Calculated properties

crystal, method, remark, result
Si_S point defect in suspended monolayer 1T-PtS2, HSE06 hybrid DFT, "the same atoms are lower as another defect; a hybrid suits the metal reservoir poorly; a lower bound, as the guest's own compounds aren't counted; not checked against measurements", "formation energy when neutral (Pt-rich, with Si from diamond-structure Si) 0.67 eV; formation energy when neutral (S-rich, with Si from diamond-structure Si) 1.39 eV"
Cr_Mo + H adatom pair in a suspended 2H-MoSe2 monolayer, HSE06 hybrid DFT, "the same atoms are lower as another defect; a hybrid suits the metal reservoir poorly; a lower bound, as the guest's own compounds aren't counted; not checked against measurements", "formation energy when neutral (Mo-rich, with Cr from bcc Cr and H from H2 gas) 2.22 eV; formation energy when neutral (Se-rich, with Cr from bcc Cr and H from H2 gas) -0.09 eV"
Mo-substitutional As in freestanding ML 2H-MoS2, HSE06 hybrid DFT, not checked against measurements, formation energy when neutral (from solid As and bcc Mo) 6.15 eV
Se-substitutional Zr in freestanding ML 2H-WSe2, HSE06 hybrid DFT, "a lower bound, as the guest's own compounds aren't counted; not checked against measurements", "formation energy when neutral (W-rich, with Zr from hcp Zr) 1.55 eV; formation energy when neutral (Se-rich, with Zr from hcp Zr) 2.52 eV"